With r²SCAN, we obtain for Ca3Ag3As2P (P-62m, no. 189) a frequency of the highest optical mode at Γ in the computed cell of 242.7 cm-1 and a mixing energy relative to CaAgAs and CaAgP in the P-62m structure of 4.361 meV per atom.
Calculations on a cadmium-for-aluminum substitution (Cd_Al) (6-fold site) in Ba3Mg2Al7 (R-3m, no. 166) (site fraction 1/28) with TM yield a near-Fermi-level density of states (DOS, window half-width ≈ 0.4 eV) of 0.465 states/eV per atom.